Computed values

Crystal, Symmetry, Functional, Result
Al4BiAsSb2, "R3m, rhombohedral", PBEsol, arithmetic mean of the Voigt and Reuss shear moduli 28.07 GPa; aggregate Young's modulus Y (VRH) 71.70 GPa; stiffness matrix element C11 94.92 GPa; stiffness matrix element C12 35.72 GPa; stiffness matrix element C13 29.13 GPa; stiffness matrix element C33 104.9 GPa
InAl2B2N5, Imm2, optPBE-vdW, arithmetic mean of the Voigt and Reuss shear moduli 124.9 GPa; aggregate Young's modulus Y (VRH) 314.3 GPa; Poisson's ratio from the Hill-averaged bulk and shear moduli 0.258; polycrystalline longitudinal sound velocity 9.142 km/s; S-wave velocity of the polycrystalline material 5.220 km/s
Ac4N2O2BrCl, Cm, MACE-MPA-0 (machine-learned potential), arithmetic mean of the Voigt and Reuss shear moduli 25.82 GPa; aggregate Young's modulus Y (VRH) 66.96 GPa; maximum zone-centre vibrational frequency of the computational cell 465.1 1/cm; Poisson's ratio from the Hill-averaged bulk and shear moduli 0.296; polycrystalline longitudinal sound velocity 3.480 km/s; S-wave velocity of the polycrystalline material 1.872 km/s
KGaO2, "P-3m1, trigonal", PBEsol, arithmetic mean of the Voigt and Reuss shear moduli 58.51 GPa; aggregate Young's modulus Y (VRH) 150.2 GPa; stiffness matrix element C11 233.6 GPa; stiffness matrix element C12 84.70 GPa; stiffness matrix element C13 31.45 GPa
IrSbAs, "P21/c, monoclinic", PET-OMAD-S (machine-learned potential), arithmetic mean of the Voigt and Reuss shear moduli 79.10 GPa; aggregate Young's modulus Y (VRH) 199.4 GPa; Poisson's ratio from the Hill-averaged bulk and shear moduli 0.261; polycrystalline longitudinal sound velocity 4.722 km/s; S-wave velocity of the polycrystalline material 2.687 km/s; Debye temperature derived from elastic moduli 329.5 K
Cs2GeCl4Br2, "I4/mmm, tetragonal", PBEsol, arithmetic mean of the Voigt and Reuss shear moduli 6.18 GPa; aggregate Young's modulus Y (VRH) 15.62 GPa; stiffness matrix element C11 21.52 GPa; stiffness matrix element C12 5.45 GPa; stiffness matrix element C13 7.82 GPa
wolframite-type MgWO4, -, PET-OMAD-S (machine-learned potential), arithmetic mean of the Voigt and Reuss shear moduli 60.87 GPa; aggregate Young's modulus Y (VRH) 159.5 GPa; Poisson's ratio from the Hill-averaged bulk and shear moduli 0.310; polycrystalline longitudinal sound velocity 5.678 km/s; S-wave velocity of the polycrystalline material 2.977 km/s; Debye temperature derived from elastic moduli 446.2 K
HgCd2S2Te, "P3m1, trigonal", Stillinger-Weber (force field), arithmetic mean of the Voigt and Reuss shear moduli 25.58 GPa; aggregate Young's modulus Y (VRH) 66.21 GPa; stiffness matrix element C11 86.02 GPa; stiffness matrix element C12 35.89 GPa; stiffness matrix element C13 35.14 GPa; stiffness matrix element C33 99.05 GPa
Sr2SeH2, I4/mmm, MACE-MPA-0 (machine-learned potential), arithmetic mean of the Voigt and Reuss shear moduli 23.06 GPa; aggregate Young's modulus Y (VRH) 56.51 GPa; stiffness matrix element C11 97.50 GPa; stiffness matrix element C12 3.89 GPa; stiffness matrix element C13 11.28 GPa; stiffness matrix element C33 64.28 GPa
Al2CO, "R-3m, rhombohedral", PET-OMat-S (machine-learned potential), arithmetic mean of the Voigt and Reuss shear moduli 118.8 GPa; aggregate Young's modulus Y (VRH) 293.1 GPa; stiffness matrix element C11 354.9 GPa; stiffness matrix element C12 106.6 GPa; stiffness matrix element C13 84.80 GPa; stiffness matrix element C33 385.7 GPa
WNbMoAl, "P4mm, tetragonal", MACE-MPA-0 (machine-learned potential), arithmetic mean of the Voigt and Reuss shear moduli 63.93 GPa; aggregate Young's modulus Y (VRH) 173.6 GPa; stiffness matrix element C11 304.3 GPa; stiffness matrix element C12 171.1 GPa; stiffness matrix element C13 159.5 GPa; stiffness matrix element C33 253.7 GPa
ZrGeO4, "C2221, orthorhombic", rigid-ion Morse (force field), arithmetic mean of the Voigt and Reuss shear moduli 16.27 GPa; aggregate Young's modulus Y (VRH) 46.32 GPa; Poisson's ratio from the Hill-averaged bulk and shear moduli 0.424; polycrystalline longitudinal sound velocity 7.201 km/s; S-wave velocity of the polycrystalline material 2.620 km/s; Debye temperature derived from elastic moduli 296.7 K